According to rev-vdW-DF2, HfZrO4 [P-4m2] (at 6 GPa) has an average electron effective mass of 0.85 m_0.
At the MACE-MPA-0 (machine-learned potential) level, monoclinic Ni2IrPtSi4 [Pm, No. 6] shows a G_VRH of 81.39 GPa and a Hill Young's modulus EH of 211.7 GPa.